bare AlN(10-10), ordered monolayer of the thiol C11H22S (R-SH → RS* + H*, R = undec-10-enyl, H* on a surface anion), 2.59 molecules per nm², 2 per cell; r²SCAN+rVV10 on rev-vdW-DF2 geometries (remark: this kind of calculation missed its lab check; such changes were mostly too negative); Φ_coated − Φ_uncoated (step in E_vac at zero band bending): -0.54 eV
a-HfO2 on a-InGaZnO4, interstitial H (charge +1; 6.8 Å into the amorphous InGaZnO4 from the interface; nearest its centre are H at 0.0 Å, O at 1.0 Å and O at 2.1 Å) in a stack; PBEsol on HSE06 geometries (remark: atoms' shifts narrowly missed their lab check; one small model of the interface); defect-induced initial-state O 1s CLS of a single atom at 3.5 Å from the centre of the defect: 0.26 eV; defect-induced initial-state O 1s CLS of a single atom at 3.7 Å from the centre of the defect: 0.18 eV; defect-induced initial-state O 1s CLS of a single atom at 3.9 Å from the centre of the defect: 0.36 eV
SiHI2 adsorbed on Co/Si-terminated CoSi(100) precovered with 0.6 iPr-dad per nm², 1.56 nm² cell, iPr-dad: 1,4-diisopropyl-1,4-diazabutadiene; optB88-vdW//rev-vdW-DF2 (remark: the same calculation in rev-vdW-DF2 missed its lab check on clean surfaces; an adsorbed state may be short-lived; the clean surface's cell may differ in width); change in adsorption energy relative to the clean surface (positive = weaker binding): -0.25 eV
gaseous HfCl2(NEtMe), name: dichloro(ethylmethylamido)hafnium; G0W0@ωB97X-D3(BJ)//ωB97X-D3(BJ) (remark: not checked against measurements); negative of the energy of occupied level 7 relative to vacuum, counted from the highest, degenerate levels grouped: 12.5 eV; negative of the energy of occupied level 8 relative to vacuum, counted from the highest, degenerate levels grouped: 13.1 eV; negative of the energy of occupied level 9 relative to vacuum, counted from the highest, degenerate levels grouped: 13.2 eV; negative of the energy of occupied level 10 relative to vacuum, counted from the highest, degenerate levels grouped: 13.2 eV; negative of the energy of occupied level 11 relative to vacuum, counted from the highest, degenerate levels grouped: 14.0 eV; negative of the energy of occupied level 12 relative to vacuum, counted from the highest, degenerate levels grouped: 15.0 eV
the reaction MoCl4* → MoCl3* + Cl* on Mo(110) precovered with 10.7 NH per nm², 1.12 nm² cell; harmonic transition-state theory on optB88-vdW//rev-vdW-DF2 (remark: the same calculation in rev-vdW-DF2 missed its lab check on clean surfaces' barriers; an adsorbed state may be short-lived; may be too fast, as any rise to the separated fragments isn't counted); log10 of the forward rate constant in s⁻¹ at 200 °C: 12.4; log10 of the forward rate constant in s⁻¹ at 300 °C: 12.4; log10 of the forward rate constant in s⁻¹ at 400 °C: 12.4
HfC (Fm-3m), iron diffusion by exchange with a vacancy, on C's site, paired with a vacancy of C; optB86b-vdW on r²SCAN geometries (remark: the same calculation in r2SCAN missed its lab check); Ea for diffusion at constant cv: 2.18 eV
In-Ga-Zn oxide (amorphous, 3:1:1 metal atomic ratio), In atom (bonded to 5 O; 2.93 Å from the defect) at an O vacancy (charge +2; the missing O was bonded to 3 In and 1 Zn; nearest metals In at 2.5 Å, In at 2.6 Å, Zn at 2.7 Å, In at 2.9 Å and In at 3.4 Å); r²SCAN (remark: not checked against measurements; a learned potential made the glass; without the cell's charged background, about 0.2 eV higher per unit of positive charge; with the core hole its sign may differ); initial-state In 1s core-level shift (CLS) from the mean In binding energy in the defect-free film: 0.33 eV; initial-state In 1s core-level shift (CLS) from the same atom's binding energy in the pristine structure: 0.38 eV
Si(100)-(2×1) surface with every surface dimer terminated by one I per atom, etch step (*Si)2(*SiI)SiI + Br(g) → (*Si)2SiIBr + *SiI• (Br• breaking the Si-Si dimer bond), 1.18 nm² cell; HSE06-D3(BJ)//r²SCAN+rVV10 with a ωB97M-V cluster correction (remark: not checked against measurements; includes the strain of a crowded layer; without the halogen atom's spin-orbit coupling); adsorption energy before reaction (negative if bound): -0.40 eV
bixbyite Y2O3, copper on the yttrium site, charge -1, spin 1/2, on the Y site with 6 O at a mean 2.28 Å, about C1 symmetry, nucleus: Y with 6 O at 2.24 to 2.32 Å, 3.29 Å from the atom with the most spin; HSE06; Voronoi spin population of the atom: -0.001 electrons; d contribution to the site's PAW-sphere spin magnetisation: -0.002 electrons
In-Ga-Zn oxide (amorphous, 2:1:2 metal atomic ratio), O atom (bonded to 3 In and 1 Zn; 2.87 Å from the defect) at an O vacancy (charge 0; the missing O was bonded to 2 Ga and 1 Zn; nearest metals Ga at 1.3 Å, Zn at 1.9 Å, Ga at 2.7 Å, Zn at 2.8 Å and In at 3.4 Å); r²SCAN (remark: not checked against measurements; a learned potential made the glass; includes a lasting rearrangement of the glass; with the core hole its sign may differ); initial-state O 1s core-level shift (CLS) from the mean O binding energy in the defect-free film: -0.08 eV; initial-state O 1s core-level shift (CLS) from the same atom's binding energy in the pristine structure: 0.07 eV
corundum (Al2O3), magnesium on the aluminum site neighboring yttrium on the aluminum site, charge +2, spin 3/2, about C1 symmetry, nucleus: O with 3 Al at 1.87 to 2.02 Å, 4.75 Å from the atom with the most spin; HSE06; ¹⁷O A_iso: -15.0 MHz; anisotropic ¹⁷O hyperfine coupling constant b (A∥ = a + 2b): -35.7 MHz; e²qQ/h for ¹⁷O: -11.5 MHz; quadrupole asymmetry parameter: 0.26; Voronoi spin population of the atom: 0.669 electrons; s-orbital spin population in the atom's PAW sphere: 0.010 electrons
Ga_Si near the interface of the Si3N4-capped polar faces of GaN, 4.0 Å into the amorphous Si3N4 from interface 1, the Ga face, (0001), of GaN against Si3N4, at a site bonded to 4 N; HISS (remark: one site in one model; a metastable level in HSE06; its rebonding leaves an atom further out short of a bond; involves a charge at which the stack's own anions bond to each other; the same calculation in HSE06 missed its lab check); +1/0 CTL relative to the GaN VBM: 1.67 eV
bilayer of WSSe (S-W-Se from the bottom) on WSSe (Se-W-S from the bottom) with its upper layer shifted 1/6 of the cell's long diagonal from AbA AbA stacking, at -4% biaxial strain, sites lettered from the bottom, anions in capitals, AbA BcB is at 1/3; r²SCAN+rVV10 (remark: not checked against measurements); energy relative to AbA BcB stacking: 38.94 meV per unit cell; spacing of the atomic planes bounding the van der Waals gap: 3.465 Å; out-of-plane potential difference (top minus bottom, in vacuum): -8.8 mV
ZnF2(110) with one added ZnF2 unit, ligand transfer F* + Hhfac → hfac* + HF, which hands hfac to the added Zn atom (originally bonded to 5 F), 1.65 nm² cell; r²SCAN+rVV10; Bader charge of the reacting Zn at the TS: 1.50 e; Bader charge of the reacting F at the TS: -0.76 e; Bader charge of the reacting H at the TS: 0.70 e
fluorinated monoclinic HfO2(-111) at a coverage of 18.3 F nm⁻², recoil ejection of F from the surface, kick 50° from the outward normal at a random open azimuth to the F atom, which has 1 F-Hf bond to the surface and is outermost, 1.31 nm² cell at 0 K, one trajectory after a recoil of 11.14 eV; r²SCAN molecular dynamics; largest force drawing F back toward the surface: 3.62 eV/Å; displacement of F along the outward surface normal at the maximum restoring force: 0.34 Å; polar emission angle as the F comes clear of the surface: 58 deg; E_kin,∥(F) on clearing the surface: 3.17 eV; lattice kinetic energy as the departing F atom clears the slab: 0.27 eV; max. displacement in the slab as the F gets clear: 0.28 Å
4H-SiC(0001), with one OH on each top Si atom, ordered monolayer of the silanetriol C11H27NO3Si (O-H* + R-Si(OH)3 → O-Si(OH)2R* + H2O, R = 11-aminoundecyl); BEEF-vdW on rev-vdW-DF2 geometries (remark: not checked against measurements; on the hexagonally stacked one of this polytype's two terraces; the silanes aren't cross-linked; a small difference, which magnifies errors); incremental reaction energy per added molecule (3.49 → 4.07 nm⁻², negative if exothermic): -0.9 eV; incremental reaction energy per added molecule (4.07 → 4.88 nm⁻², negative if exothermic): 3.4 eV
gas-phase formation of Ti(HCOO)Cl3 and CH4 from Ti(CH3)Cl3 and HCOOH by protonolysis; ωB97M-V//ωB97X-D3(BJ); quantum tunnelling correction factor at 100 °C from the Eckart model for the highest transition state: 3; quantum tunnelling correction factor at 200 °C from the Eckart model for the highest transition state: 1.9; quantum tunnelling correction factor at 300 °C from the Eckart model for the highest transition state: 1.6; quantum tunnelling correction factor at 400 °C from the Eckart model for the highest transition state: 1.4
gas-phase reaction between RuO4 and GeH4 yielding the addition product RuO2(GeH3O)(OH); ωB97X-D3(BJ); atomic charge of Ru in the first reactant from Hirshfeld population analysis: 1.07 e; r(H-Ge) for the reacting bond of reactant 2: 1.53 Å; Mayer bond order of the second reactant's reacting hydrogen–germanium bond: 0.96
GeSe2 in the amorphous state, one H2 molecule, at one cell's bottleneck, centred 2.21 Å from the nearest atom of the undisturbed glass, closest contact H to Se 2.72 Å; rev-vdW-DF2 on r²SCAN+rVV10 geometries (remark: not checked against measurements; a learned potential made the glass); overall permeation barrier along the optimal minimum-energy path (MEP) through the glass, referenced to the isolated gas species: 0.37 eV; bottleneck energy of the easiest diffusion path through the glass, relative to the most stable site: 0.49 eV
Ti3SiC2 (P63/mmc), Ga on Ti's site, the lowest of the inequivalent sites; r²SCAN; q_Bader(Ga): 1.02 e; μ(Ga): 0 μ_B; trace of the relaxation volume tensor: 1.1 Å^3; shortest Ga-C interatomic distance: 2.08 Å
amorphous In-Ga-Zn oxide (In:Ga:Zn = 3:2:1), Ga atom (bonded to 5 O at 1.86 to 2.02 Å), defect-free, quenched sample 7; r²SCAN (remark: such values missed their lab check; a learned potential made the glass); ⁷¹Ga QCC (C_Q): 14.4 MHz; η (EFG): 0.36
bixbyite In2O3 (Ia-3), N on O's site next to N on O's site, charge +2, spin 1, about C2 symmetry, nucleus: In with 6 O at 2.12 to 2.23 Å, 4.83 Å from the atom with the most spin, mean of 2 alike; HSE06; Voronoi spin population of the atom: 0.001 electrons; Np↑ − Np↓ in the atom's PAW sphere: 0.001 electrons
V_O near the a-Al2O3/β-Ga2O3(-201) interface, 3.3 Å into the β-Ga2O3 from interface 1, at a site bonded to 3 Ga; HSE06 (remark: one site in one model; a metastable level; this method missed its lab check; includes rebonding); vertical level above valence band of β-Ga2O3 (charge +1 to 0): 4.13 eV; lattice relaxation energy following the vertical +1 → 0 transition: 1.26 eV; vertical level above valence band of β-Ga2O3 (charge 0 to +1): 0.91 eV; lattice relaxation energy following the vertical 0 → +1 transition: 1.95 eV; configuration coordinate displacement ΔQ for the +1/0 transition: 6.7 amu^½ Å
a free-standing (001) film of 6 cation layers cut from polar orthorhombic (Pca21) Hf0.5Zr0.5O2, polar axis c, Hf and Zr in alternate planes, 1×2 cell, with 2 × (OH⁻ added on the positive face and H⁺ added on the negative face), doped with 2 Nd for Hf and 1 O vacancy per 53 Å² cell, dopants in the outermost cation layer at the polarization's negative face; r²SCAN+rVV10 (remark: not checked against measurements); effective coordination number averaged over Nd sites: 5.2; average Nd–ligand distance in the first coordination shell: 2.346 Å; avg. Nd partial charge (Bader): 2.19 e; shortest Nd–Nd distance: 5.06 Å; shortest Nd–V_O distance: 1.76 Å; mean per-bond change in bond vector at large distances from the dopants: 0.02 Å